DFT results

We ran r²SCAN on Re_i migration in TaSi2 (tantalum disilicide) (P6222) and found that its m_Re at the TS is 0 μB, its relaxation volume at the saddle point is 21.4 Å3, its closest Re-Si contact in the saddle-point configuration is 2.28 Å and its closest Re-Ta contact in the saddle-point configuration is 2.56 Å.